First-principles data

[GGA-PBEsol] SrHF (No. 129), (100)-oriented surface, film thickness 14.3 Å: surface energy σ = 0.54 J m-2
[PET-OMat-S (machine-learned potential)] ZrFe4Si2 (No. 136), (100)-oriented surface, film thickness 6.8 Å: surface energy σ = 2.52 J m-2
[AM05] YRh2GaSi (No. 129), (100)-oriented surface, film thickness 8.1 Å (remark: doubtful: it includes the strain energy of another functional's geometry): surface energy σ = 1.75 J m-2
[CHGNet 0.3.0 (machine-learned potential)] L12 Ni3Sn, (111)-oriented surface, film thickness 8.5 Å: surface energy σ = 1.02 J m-2
[SCAN+rVV10] ilmenite-type CaSnO3, (11-20)-oriented surface, film thickness 11.0 Å (remark: doubtful: it includes the strain energy of another functional's geometry): surface energy σ = 1.46 J m-2
[GGA-PBEsol] Ta4W5 (No. 164), (10-10)-oriented surface, film thickness 7.8 Å: surface energy σ = 3.62 J m-2
[MS-PBEl] HfTi2C2N (No. 107), (110)-oriented surface, film thickness 8.8 Å (remark: doubtful: it includes the strain energy of another functional's geometry): surface energy σ = 1.38 J m-2
[HSE] MgTiZn (No. 129), (100)-oriented surface, film thickness 7.9 Å (remark: doubtful: it includes the strain energy of another functional's geometry): surface energy σ = 1.38 J m-2
[PET-OMAD-S (machine-learned potential)] Rb2CdSnTe4 (No. 121), (100)-oriented surface, film thickness 4.4 Å: surface energy σ = 0.18 J m-2
[r2SCAN+rVV10+SOC] Zr2Ti2N3 (No. 12), (110)-oriented surface, film thickness 9.0 Å (remark: doubtful: it includes the strain energy of another functional's geometry): surface energy σ = 2.82 J m-2
[HSE] SrCuMnSe3 (P21/m), (010) surface, 7.8 Å film (remark: doubtful: it includes the strain energy of another functional's geometry): surface energy σ = 0.47 J m-2
[r2SCAN+SOC] GaAlSSe2 (No. 9), (010)-oriented surface, film thickness 17.2 Å (remark: doubtful: it includes the strain energy of another functional's geometry): surface energy σ = 0.38 J m-2
[GGA-PBEsol] Co5BSi2 (I4/mcm), (101) surface, 7.7 Å film: surface energy σ = 2.38 J m-2
[r2SCAN+SOC] SrAg2Te2 (No. 164), (10-11)-oriented surface, film thickness 14.2 Å (remark: doubtful: it includes the strain energy of another functional's geometry): surface energy σ = 0.22 J m-2
[PET-OMAD-S (machine-learned potential)] PbSnO3 (No. 12), (100)-oriented surface, film thickness 6.3 Å: surface energy σ = 0.32 J m-2
[GGA-PBEsol] Cr3CAs (No. 63), (110)-oriented surface, film thickness 8.4 Å (remark: not the ground state; doubtful): surface energy σ = 2.13 J m-2
[MS0] Mg2GeSiO6 (P21/c), (010) surface, 10.1 Å film (remark: doubtful: it includes the strain energy of another functional's geometry): surface energy σ = 1.39 J m-2
[HSE] Ta5W4Mo (P4/mmm), (101) surface, 12.6 Å film (remark: doubtful: it includes the strain energy of another functional's geometry): surface energy σ = 3.61 J m-2
[N12] TlCdBr3 (Pnma), (010) surface, 6.1 Å film (remark: doubtful: it includes the strain energy of another functional's geometry): surface energy σ = 0.05 J m-2
[GGA-PBEsol] wurtzite CuH, (11-20)-oriented surface, film thickness 5.7 Å: surface energy σ = 0.54 J m-2
[r²SCAN] Zr6AlN (No. 148), (11-20)-oriented surface, film thickness 12.6 Å: surface energy σ = 1.89 J m-2
[HSE] Sc5FeZn4 (No. 123), (110)-oriented surface, film thickness 4.6 Å (remark: doubtful: it includes the strain energy of another functional's geometry): surface energy σ = 1.53 J m-2
[rMS-RPBEl] ordered In0.6Al0.4Sb (No. 119), (100)-oriented surface, film thickness 9.0 Å (remark: doubtful: it includes the strain energy of another functional's geometry): surface energy σ = 0.40 J m-2
[MS1] Hf4AlP (No. 97), (100)-oriented surface, film thickness 9.8 Å (remark: doubtful: it includes the strain energy of another functional's geometry): surface energy σ = 2.37 J m-2